{"compound": "La3NpO8", "space_group": "Cmcm", "method": "r²SCAN", "EFG tensor eigenvalue Vzz for Np [×10²¹ V/m²]": -10.5, "EFG asymmetry parameter η at the Np site": 0.30}